With r2SCAN meta-GGA, we obtain for interstitial H in amorphous In-Ga-Zn oxide (In:Ga:Zn = 4:1:1) (174-atom sample no. 5, Fermi level at the conduction band minimum, against ½H2) (remark: a learned potential made the glass; not checked against measurements) a minimum formation energy across sites in the -1 charge state, excluding non-hydride configurations at -1 of 0.63 eV.
Calculations on O-vacancy defect in a-In-Ga-Zn-O of metal composition In:Ga:Zn = 5:1:3 (atomic) (structure 4, 168 atoms per cell, EF = EC, μ = ½E(O2)) with HSE06 hybrid DFT (remark: a learned potential made the glass; not checked against measurements) yield a min. E_f over sites (charge state 0) of 2.59 eV.
With r2SCAN meta-GGA, we obtain for H interstitial in amorphous In-Ga-Zn-O (In:Ga:Zn = 5:1:6) (structure 5, 162 atoms per cell, EF = EC, μ = ½E(H2)) (remark: a learned potential made the glass; not checked against measurements) a min. E_f over sites (charge state +1) of -1.27 eV and a minimum formation energy across sites in the -1 charge state, excluding non-hydride configurations at -1 of 0.73 eV.
Calculations on H_i in a melt-quenched a-InGaZnO4 model, dT/dt = -270 K/ps during the quench (structure 2, 168 atoms per cell, EF = EC, μ = ½E(H2)) with r2SCAN meta-GGA (remark: a learned potential made the glass; not checked against measurements; the trap may ionise in a larger cell; includes a lasting rearrangement of the glass) yield a formation energy E_f at the most favorable site for OH with two neighboring trapped electrons at charge -1 of 0.03 eV.
With HSE06 (relaxed in HSE06), we obtain for hydrogen interstitial in a-Ga2O3 (structure 2, 180 atoms per cell, EF = EC, μ = ½E(H2)) (remark: a learned potential made the glass; not checked against measurements) a min. E_f over sites (charge state +1) of -0.01 eV and a minimum formation energy across sites in the -1 charge state, excluding non-hydride configurations at -1 of -0.27 eV.
Calculations on interstitial H in amorphous Ga-Zn-O with an Ga/Zn atomic ratio of 1/1 (structure 7, 162 atoms per cell, EF = EC, μ = ½E(H2)) with DD-PBE0 (remark: a learned potential made the glass; not checked against measurements) yield a min. E_f over sites (charge state +1) of 0.13 eV, a minimum formation energy across sites in the -1 charge state, excluding non-hydride configurations at -1 of -0.50 eV and a formation energy E_f at the most favorable site for OH with two neighboring trapped electrons at charge -1 of -0.10 eV.
Calculations on O-vacancy defect in a-In-Ga-Zn-O of metal composition In:Ga:Zn = 1:1:4 (atomic) (structure 5, 156 atoms per cell, EF = EC, μ = ½E(O2)) with HISS (remark: a learned potential made the glass; not checked against measurements) yield a min. E_f over sites (charge state 0) of 2.90 eV.
Calculations on oxygen vacancy in amorphous In–Ga–O (In:Ga = 1:2) (structure 3, 180 atoms per cell, EF = EC, μ = ½E(O2)) with HISS (remark: a learned potential made the glass; not checked against measurements) yield a min. E_f over sites (charge state +2) of 3.61 eV and a min. E_f over sites (charge state 0) of 3.26 eV.
Calculations on an O vacancy in amorphous In-Ga-Zn oxide (In:Ga:Zn = 10:1:1) (177-atom sample no. 7, Fermi level at the conduction band minimum, against ½O2) with HSE06 hybrid DFT (remark: a learned potential made the glass; not checked against measurements) yield a min. E_f over sites (charge state +2) of 1.25 eV and a min. E_f over sites (charge state 0) of 1.97 eV.
Calculations on interstitial H in amorphous In-Ga-O with an In/Ga atomic ratio of 2/1 (structure 5, 180 atoms per cell, EF = EC, μ = ½E(H2)) with HSE06 (relaxed in HSE06) (remark: a learned potential made the glass; not checked against measurements; includes a lasting rearrangement of the glass) yield a formation energy E_f at the most favorable site for OH with two neighboring trapped electrons at charge -1 of 0.61 eV.
Calculations on interstitial H in amorphous In-Ga-Zn oxide (In:Ga:Zn = 1:1:2) (162-atom sample no. 3, Fermi level at the conduction band minimum, against ½H2) with HSE06 (relaxed in HSE06) (remark: a learned potential made the glass; not checked against measurements; includes a lasting rearrangement of the glass) yield a formation energy E_f at the most favorable site for OH with two neighboring trapped electrons at charge -1 of 0.54 eV.
Calculations on interstitial H in amorphous In-Zn oxide (In:Zn = 5:1) (174-atom sample no. 5, Fermi level at the conduction band minimum, against ½H2) with DD-PBE0 (remark: a learned potential made the glass; not checked against measurements) yield a min. E_f over sites (charge state +1) of -1.38 eV and a minimum formation energy across sites in the -1 charge state, excluding non-hydride configurations at -1 of 0.61 eV.